{"compound": "alpha-Sn", "space_group": "Fd-3m", "system": "at 1.5 GPa", "method": "PBEsol+SOC", "density of states within about 0.2 eV of the Fermi level [states/eV per atom]": 0.052}
{"compound": "TaNbV2O10", "space_group": "Pm", "system": "biaxially strained by +0.5% in the (100) plane", "method": "WC", "mean electron mass [m_e]": 1.22}